{"compound": "5-layer stack of MoS2 in AbA BcB CbC BcB AbA stacking", "system": "site order: bottom to top, uppercase = anion", "method": "rev-vdW-DF2 with spin-orbit coupling", "remark": "not checked against measurements", "valence-band maximum (VBM) at Γ vs. vacuum above the slab [eV]": -5.484, "layer-resolved VBM weight (layer 1, numbered bottom to top) [%]": 5, "layer-resolved VBM weight (layer 2, numbered bottom to top) [%]": 26, "layer-resolved VBM weight (layer 3, numbered bottom to top) [%]": 37, "layer-resolved VBM weight (layer 4, numbered bottom to top) [%]": 26, "layer-resolved VBM weight (layer 5, numbered bottom to top) [%]": 5}
{"compound": "a bilayer of PtSSe (S-Pt-Se from the bottom) on H-MoTe2 in AbA BaC stacking", "system": "sites lettered from the bottom, anions in capitals, strained to a common lattice", "method": "HSE06 on r2SCAN+rVV10 geometries", "remark": "not checked against measurements", "VBM at K relative to the vacuum level above [eV]": -4.707, "layer-resolved VBM weight (layer 1, numbered bottom to top) [%]": 99, "layer-resolved VBM weight (layer 2, numbered bottom to top) [%]": 1, "conduction band edge Ec at 0.73 of the Γ–K distance from the zone center, relative to the vacuum level on the upper side [eV]": -3.920, "fraction of the CBM state localized on layer 1 from the bottom [%]": 5, "fraction of the CBM state localized on layer 2 from the bottom [%]": 95}
{"compound": "a stack of MoSe2, WSe2 and WSe2 (bottom to top) in AbA BaB AbA stacking", "system": "sites lettered from the bottom, anions in capitals, strained to a common lattice", "method": "LDA", "remark": "not checked against measurements", "valence band edge Ev relative to the vacuum above the top surface [eV]": -5.130, "conduction band edge Ec relative to the vacuum level on the upper side [eV]": -4.142}
{"compound": "an NbOI2-type monolayer of NbOBr2", "system": "at -2% strain along the metal-oxygen chain axis with the other axis held, relaxed from a polar start", "method": "HSE06 on r2SCAN+rVV10 geometries", "remark": "not checked against measurements; it has no polar well", "valence band maximum relative to the vacuum above (at X) [eV]": -6.457, "CBM energy at the Y point referenced to the top-surface vacuum level [eV]": -4.701}
{"compound": "parallel bilayer of Bi2Se3 on InSe in AbbA BcAbC stacking", "system": "stacking written from the bottom layer up, anion sites capitalized, lattice mismatch fully accommodated by strain", "method": "r2SCAN+rVV10", "remark": "not checked against measurements", "vacuum-aligned VBM (upper-side vacuum as zero, at 0.12 of the Γ-to-K path) [eV]": -5.859, "layer-resolved VBM weight (layer 1, numbered bottom to top) [%]": 58, "layer-resolved VBM weight (layer 2, numbered bottom to top) [%]": 42, "vacuum-aligned CBM at the Gamma point (top-side vacuum reference) [eV]": -4.796, "fraction of the CBM state localized on layer 1 from the bottom [%]": 7, "fraction of the CBM state localized on layer 2 from the bottom [%]": 93}
{"compound": "monolayer HfSe2 on a polar monolayer of α-In2Se3-type In2S3", "system": "1×1 on 1×1 cells, the polar layer strained to fit, the polar layer's dipole away from HfSe2, which lies on its sixfold side", "method": "rev-vdW-DF2 with spin-orbit coupling", "remark": "not checked against measurements; rough, as the gap is nearly or fully closed", "valence-band maximum (VBM) at Γ vs. vacuum above the slab [eV]": -5.486, "layer-resolved VBM weight (layer 1, numbered bottom to top) [%]": 90, "layer-resolved VBM weight (layer 2, numbered bottom to top) [%]": 10, "vacuum-aligned CBM at the Gamma point (top-side vacuum reference) [eV]": -5.483, "fraction of the CBM state localized on layer 1 from the bottom [%]": 0.00, "fraction of the CBM state localized on layer 2 from the bottom [%]": 100}
{"compound": "antiparallel bilayer of GaSe-type AlS on H-MoTe2 in AbA CbbC stacking", "system": "stacking written from the bottom layer up, anion sites capitalized, lattice mismatch fully accommodated by strain", "method": "LDA", "remark": "not checked against measurements", "valence band edge Ev relative to the vacuum above the top surface [eV]": -5.088, "conduction band edge Ec relative to the vacuum level on the upper side [eV]": -4.417}
{"compound": "ML SnS (SnS structure)", "system": "under -4% biaxial strain, relaxed from a polar initial structure", "method": "LDA", "remark": "not checked against measurements; it has no polar well", "valence band edge Ev relative to the vacuum above the top surface [eV]": -4.601, "conduction band edge Ec relative to the vacuum level on the upper side [eV]": -3.477}
{"compound": "a parallel bilayer of SnS2 on GaSe in AbbA BcA stacking", "system": "sites lettered from the bottom, anions in capitals, strained to a common lattice", "method": "HSE06 on r2SCAN+rVV10 geometries", "remark": "not checked against measurements", "vacuum-aligned VBM (upper-side vacuum as zero, at 0.24 of the Γ-to-K path) [eV]": -6.369, "layer-resolved VBM weight (layer 1, numbered bottom to top) [%]": 93, "layer-resolved VBM weight (layer 2, numbered bottom to top) [%]": 7, "M-point conduction-band minimum (CBM) measured from the upper-surface vacuum level [eV]": -5.023, "fraction of the CBM state localized on layer 1 from the bottom [%]": 2, "fraction of the CBM state localized on layer 2 from the bottom [%]": 98}
{"compound": "antiparallel two-layer stack with HfS2 below, PtS2 above and atomic planes ordered AbC BaC from the bottom up", "system": "stacking written from the bottom layer up, anion sites capitalized, lattice mismatch fully accommodated by strain", "method": "LDA", "remark": "not checked against measurements", "valence band edge Ev relative to the vacuum above the top surface [eV]": -6.332, "conduction band edge Ec relative to the vacuum level on the upper side [eV]": -5.725}
{"compound": "anti-aligned SnS2 bilayer in the AbC AcB registry", "system": "biaxial strain of +4%, stacking sequence read from the bottom up, capital letters denote anions", "method": "rev-vdW-DF2", "remark": "not checked against measurements", "valence band edge Ev relative to the vacuum above the top surface [eV]": -6.851, "conduction band edge Ec relative to the vacuum level on the upper side [eV]": -5.701}
{"compound": "MoSSe/MoSe2 heterobilayer with AbA BaB stacking (MoSSe on top, S-Mo-Se from bottom to top)", "system": "stacking written from the bottom layer up, anion sites capitalized, lattice mismatch fully accommodated by strain", "method": "rev-vdW-DF2 with spin-orbit coupling", "remark": "not checked against measurements", "VBM at K relative to the vacuum level above [eV]": -4.770, "layer-resolved VBM weight (layer 1, numbered bottom to top) [%]": 100, "layer-resolved VBM weight (layer 2, numbered bottom to top) [%]": 0.00, "CBM energy at the K point referenced to the top-surface vacuum level [eV]": -4.005, "fraction of the CBM state localized on layer 1 from the bottom [%]": 0.00, "fraction of the CBM state localized on layer 2 from the bottom [%]": 100}
{"compound": "MoS2/WS2/WS2 trilayer with AbA BaB AbA stacking (bottom to top)", "system": "stacking written from the bottom layer up, anion sites capitalized, lattice mismatch fully accommodated by strain", "method": "LDA", "remark": "not checked against measurements", "valence band edge Ev relative to the vacuum above the top surface [eV]": -5.393, "conduction band edge Ec relative to the vacuum level on the upper side [eV]": -4.385}
{"compound": "6-layer stack of BN in Ab Bc Ca Ab Bc Ca stacking", "system": "site order: bottom to top, uppercase = anion", "method": "LDA", "remark": "not checked against measurements", "valence band edge Ev relative to the vacuum above the top surface [eV]": -5.395, "conduction band edge Ec relative to the vacuum level on the upper side [eV]": -1.809}
{"compound": "monolayer MoS2 on a polar monolayer of CuBiP2S6", "system": "2×2 on 1×1 cells, the polar layer strained to fit, the polar layer's dipole towards MoS2, which lies on its side with the Cu", "method": "r2SCAN+rVV10", "remark": "not checked against measurements", "valence band maximum relative to the vacuum above (at Γ in the supercell's folded zone) [eV]": -6.034, "layer-resolved VBM weight (layer 1, numbered bottom to top) [%]": 11, "layer-resolved VBM weight (layer 2, numbered bottom to top) [%]": 89, "conduction band minimum relative to the vacuum above (at K in the supercell's folded zone) [eV]": -4.383, "fraction of the CBM state localized on layer 1 from the bottom [%]": 0.00, "fraction of the CBM state localized on layer 2 from the bottom [%]": 100}
{"compound": "a bilayer of WSSe (S-W-Se from the bottom) on MoSe2 in AbA BcB stacking", "system": "sites lettered from the bottom, anions in capitals, strained to a common lattice", "method": "rev-vdW-DF2 with spin-orbit coupling", "remark": "not checked against measurements", "valence-band maximum (VBM) at Γ vs. vacuum above the slab [eV]": -4.734, "layer-resolved VBM weight (layer 1, numbered bottom to top) [%]": 47, "layer-resolved VBM weight (layer 2, numbered bottom to top) [%]": 53, "CBM energy at the K point referenced to the top-surface vacuum level [eV]": -3.724, "fraction of the CBM state localized on layer 1 from the bottom [%]": 0.00, "fraction of the CBM state localized on layer 2 from the bottom [%]": 100}
{"compound": "monolayer of GeS isostructural with SnS", "system": "under +2% biaxial strain, relaxed from a polar initial structure", "method": "PBEsol", "remark": "not checked against measurements", "valence band edge Ev relative to the vacuum above the top surface [eV]": -4.907, "conduction band edge Ec relative to the vacuum level on the upper side [eV]": -3.359}
{"compound": "AbA BaB AcA CaC stacking configuration of 4-layer WSe2", "system": "site order: bottom to top, uppercase = anion", "method": "LDA", "remark": "not checked against measurements", "valence band edge Ev relative to the vacuum above the top surface [eV]": -5.111, "conduction band edge Ec relative to the vacuum level on the upper side [eV]": -4.123}
{"compound": "8-layer WS2 slab with the stacking sequence AbA BcB CaC AbA BcB CaC AbA BcB", "system": "site order: bottom to top, uppercase = anion", "method": "LDA", "remark": "not checked against measurements", "valence band edge Ev relative to the vacuum above the top surface [eV]": -5.395, "conduction band edge Ec relative to the vacuum level on the upper side [eV]": -4.744}
{"compound": "monolayer ZrS2 on a polar monolayer of α-In2Se3-type Ga2Se3", "system": "1×1 on 1×1 cells, the polar layer strained to fit, the polar layer's dipole towards ZrS2, which lies on its fourfold side", "method": "r2SCAN+rVV10", "remark": "not checked against measurements; rough, as the gap is nearly or fully closed", "Ev relative to the top-surface vacuum level (maximum at k = 0.24 × ΓM from Γ) [eV]": -5.303, "layer-resolved VBM weight (layer 1, numbered bottom to top) [%]": 100, "layer-resolved VBM weight (layer 2, numbered bottom to top) [%]": 0.00, "M-point conduction-band minimum (CBM) measured from the upper-surface vacuum level [eV]": -5.313, "fraction of the CBM state localized on layer 1 from the bottom [%]": 1, "fraction of the CBM state localized on layer 2 from the bottom [%]": 99}
{"compound": "antiparallel bilayer of WSi2N4 in AbBcBbA BaAcAaB stacking", "system": "site order: bottom to top, uppercase = anion", "method": "rev-vdW-DF2 with spin-orbit coupling", "remark": "not checked against measurements", "valence-band maximum (VBM) at Γ vs. vacuum above the slab [eV]": -5.321, "layer-resolved VBM weight (layer 1, numbered bottom to top) [%]": 50, "layer-resolved VBM weight (layer 2, numbered bottom to top) [%]": 50, "CBM energy at the K point referenced to the top-surface vacuum level [eV]": -3.319, "fraction of the CBM state localized on layer 1 from the bottom [%]": 50, "fraction of the CBM state localized on layer 2 from the bottom [%]": 50}
{"compound": "AA-stacked bilayer 1T-HfS2", "system": "site order: bottom to top, uppercase = anion", "method": "HSE06 on r2SCAN+rVV10 geometries", "remark": "not checked against measurements", "valence-band maximum (VBM) at Γ vs. vacuum above the slab [eV]": -6.995, "layer-resolved VBM weight (layer 1, numbered bottom to top) [%]": 50, "layer-resolved VBM weight (layer 2, numbered bottom to top) [%]": 50, "M-point conduction-band minimum (CBM) measured from the upper-surface vacuum level [eV]": -4.964, "fraction of the CBM state localized on layer 1 from the bottom [%]": 50, "fraction of the CBM state localized on layer 2 from the bottom [%]": 50}
{"compound": "a parallel bilayer of ZrSe2 in AbC BcA stacking", "system": "sites lettered from the bottom, anions in capitals", "method": "optB86b-vdW", "remark": "not checked against measurements", "valence band edge Ev relative to the vacuum above the top surface [eV]": -5.665, "conduction band edge Ec relative to the vacuum level on the upper side [eV]": -5.403}
{"compound": "bilayer of WSSe (Se-W-S from the bottom) on WSSe (S-W-Se from the bottom) in AbA CbC stacking", "system": "site order: bottom to top, uppercase = anion", "method": "rev-vdW-DF2 with spin-orbit coupling", "remark": "not checked against measurements", "VBM at K relative to the vacuum level above [eV]": -5.793, "layer-resolved VBM weight (layer 1, numbered bottom to top) [%]": 50, "layer-resolved VBM weight (layer 2, numbered bottom to top) [%]": 50, "conduction band edge Ec at 0.55 of the Γ–K distance from the zone center, relative to the vacuum level on the upper side [eV]": -4.474, "fraction of the CBM state localized on layer 1 from the bottom [%]": 50, "fraction of the CBM state localized on layer 2 from the bottom [%]": 50}